Simulation summary

Sn3Sb2Te3 in Pmn21 by r²SCAN+rVV10 -> crystallographic density Dx 6.36 g/cm³, ΔE vs. competing phases 14 meV atom⁻¹, cohesive energy 3.11 eV/atom
YFeB2 in Pnma, no. 62 by r2SCAN -> crystallographic density Dx 5.84 g/cm³, ΔE vs. competing phases 61 meV atom⁻¹, cohesive energy 5.71 eV/atom, DOS at the Fermi level 0.27 per eV per atom
Nb4Fe5Ni2Si in C2/m, no. 12 by r2SCAN -> crystallographic density Dx 8.28 g/cm³, ΔE vs. competing phases 46 meV atom⁻¹, cohesive energy 5.46 eV/atom, DOS at the Fermi level 1.02 per eV per atom
MnRhSb in P4/nmm by r2SCAN -> crystallographic density Dx 8.42 g/cm³, ΔE vs. competing phases 82 meV atom⁻¹, cohesive energy 4.15 eV/atom, DOS at the Fermi level 0.55 per eV per atom
LiAl(CO3)2 in R-3, no. 148 by r²SCAN+rVV10 -> crystallographic density Dx 3.01 g/cm³, ΔE vs. competing phases -65 meV atom⁻¹, cohesive energy 5.92 eV/atom
Fe8BeBAs4 in I422, no. 97 by r2SCAN -> crystallographic density Dx 7.30 g/cm³, ΔE vs. competing phases 38 meV atom⁻¹, cohesive energy 4.30 eV/atom, DOS at the Fermi level 0.55 per eV per atom
GeS2 in P21/m, no. 11 by r²SCAN+rVV10 -> crystallographic density Dx 3.42 g/cm³, ΔE vs. competing phases 54 meV atom⁻¹, cohesive energy 3.75 eV/atom [measured: GeS2 (phase not stated): density 3.01 g/cm³, cohesive energy 3.63 eV per atom (heats of formation)]
Pd3Au3Zn2Al4 in Immm, no. 71 by r2SCAN -> crystallographic density Dx 10.66 g/cm³, ΔE vs. competing phases 59 meV atom⁻¹, cohesive energy 3.87 eV/atom, DOS at the Fermi level 0.24 per eV per atom
NiZr2Te4 in P-3m1, no spin by r2SCAN -> crystallographic density Dx 5.98 g/cm³, cohesive energy 4.47 eV/atom, DOS at the Fermi level 0.174 per eV per atom
Cu6PtO8 in C2/m, no. 12 by r2SCAN -> crystallographic density Dx 6.57 g/cm³, ΔE vs. competing phases 68 meV atom⁻¹, cohesive energy 4.12 eV/atom, DOS at the Fermi level 0.16 per eV per atom
NaPd3P6 in C2/c by PBEsol -> crystallographic density Dx 5.25 g/cm³
LaIrGa2 in Cmcm, no. 63 by r2SCAN -> crystallographic density Dx 9.58 g/cm³, cohesive energy 4.97 eV/atom, DOS at the Fermi level 0.714 per eV per atom
InAl2P3 in Cmc21, no. 36 by r2SCAN -> crystallographic density Dx 3.28 g/cm³, ΔE vs. competing phases 3 meV atom⁻¹, cohesive energy 3.91 eV/atom
PtAu2 in P-3m1, no. 164 by r²SCAN+rVV10 -> crystallographic density Dx 19.87 g/cm³, ΔE vs. competing phases 11 meV atom⁻¹, cohesive energy 4.57 eV/atom, DOS at the Fermi level 0.40 per eV per atom
NaBi3O3SICl in Pmma, no. 51 by r²SCAN+rVV10 -> crystallographic density Dx 6.85 g/cm³, ΔE vs. competing phases 78 meV atom⁻¹, cohesive energy 3.55 eV/atom, DOS at the Fermi level 0.08 per eV per atom
Th2HfC2Se2 in I4/mmm, no. 139 by r2SCAN -> crystallographic density Dx 9.69 g/cm³, cohesive energy 6.72 eV/atom, DOS at the Fermi level 0.103 per eV per atom
Cs16Li16Co7O28(BO3)F in P1, no. 1 by r²SCAN+U -> crystallographic density Dx 4.42 g/cm³, ΔE vs. competing phases 14 meV atom⁻¹
Te6S3O20 in Pmn21, no. 31 by r²SCAN+D4 -> crystallographic density Dx 4.59 g/cm³, ΔE vs. competing phases 32 meV atom⁻¹
PtCu2 in P2/m, no. 10 by r2SCAN -> crystallographic density Dx 13.87 g/cm³, cohesive energy 4.63 eV/atom, DOS at the Fermi level 0.424 per eV per atom
Na3SbO in Cm, no. 8 by r²SCAN+rVV10 -> crystallographic density Dx 3.18 g/cm³, ΔE vs. competing phases 65 meV atom⁻¹, cohesive energy 2.85 eV/atom
Pt12In12Ge16H in P4/mmm, no. 123, ISPIN = 1 by r2SCAN -> crystallographic density Dx 10.54 g/cm³, cohesive energy 4.25 eV/atom, DOS at the Fermi level 0.282 per eV per atom
Al5As3Se3 in Pmc21, no. 26 by r²SCAN+rVV10 -> crystallographic density Dx 3.77 g/cm³, ΔE vs. competing phases 11 meV atom⁻¹, cohesive energy 4.05 eV/atom
Zn2Sn3Sb2O13 in P-1, no. 2 by r2SCAN -> crystallographic density Dx 6.65 g/cm³, ΔE vs. competing phases 36 meV atom⁻¹, cohesive energy 4.43 eV/atom
FePd in P4/nmm, no. 129 by r2SCAN -> crystallographic density Dx 9.82 g/cm³, ΔE vs. competing phases 9 meV atom⁻¹, cohesive energy 4.50 eV/atom, DOS at the Fermi level 0.61 per eV per atom
BiZn3O3F5 in Pmn21 by r²SCAN+rVV10 -> crystallographic density Dx 6.37 g/cm³, cohesive energy 3.74 eV/atom, DOS at the Fermi level 0.019 per eV per atom
Na3Mo4O12 in R-3, no. 148 by r²SCAN+U -> crystallographic density Dx 3.93 g/cm³, ΔE vs. competing phases 42 meV atom⁻¹
AgGa15O16F16 in P2 by r²SCAN+rVV10 -> crystallographic density Dx 5.56 g/cm³, ΔE vs. competing phases 51 meV atom⁻¹, cohesive energy 4.57 eV/atom
PtTi4Te8 in P3m1 by r2SCAN -> crystallographic density Dx 6.65 g/cm³, cohesive energy 4.00 eV/atom, DOS at the Fermi level 0.219 per eV per atom
Ta4C3As2 in P-3m1, no. 164 by r2SCAN -> crystallographic density Dx 12.39 g/cm³, ΔE vs. competing phases 128 meV atom⁻¹, cohesive energy 7.22 eV/atom, DOS at the Fermi level 0.32 per eV per atom
K5AgPb3I12 in P2/m, no. 10 by HSEsol -> crystallographic density Dx 4.32 g/cm³
Tl2Ru2O7 in Fd-3m, no. 227 by PBEsol -> crystallographic density Dx 9.00 g/cm³, ΔE vs. competing phases 10 meV atom⁻¹, DOS at the Fermi level 0.60 per eV per atom
TcGa31Sn7Sb16AsTe8 in Cm by r²SCAN+rVV10 -> crystallographic density Dx 5.52 g/cm³, cohesive energy 3.16 eV/atom